## Cu2Al2Se3S [C2], (001) surface, ending in Se over Al and, on the other side, ending in Cu over Se
DFT-r2SCAN results
averaged surface energy E_surf: 0.51 J m-2
isotropic part of the mean tensile surface stress: 0.0 N/m